First-principles data

At the DFT (r2SCAN) level, As at the Bi position (As_Bi) (site 1 of 2) in Ca2Bi2O7 in Imma, No. 74 (1 of 8 replaced) shows a calculated widest gap near the Fermi level of 0.766 eV and a calculated gap between filled and empty levels of 0.766 eV. According to hybrid DFT (HSE06), ordered Hg0.4Zn0.6Se in Cm, No. 8 has a calculated widest gap near the Fermi level of 1.111 eV and a calculated gap between filled and empty levels of 1.111 eV. According to PBE0, the neutral O vacancy (V_O) in KMnCO3F in P-6c2, No. 188 (42-site supercell) (remark: not the ground state) has a calculated widest gap near the Fermi level of 4.717 eV, a calculated gap between filled and empty levels of 4.717 eV, a net spin moment of the cell of 30 μB and a largest spin moment on one atom of 4.412 μB. According to hybrid DFT (HSE06), a neutral Se-on-S antisite defect (Se_S) in ordered Cd0.4Zn0.6S0.2Se0.8 in C2, No. 5 (40-site supercell) has a calculated widest gap near the Fermi level of 2.035 eV and a calculated gap between filled and empty levels of 2.035 eV.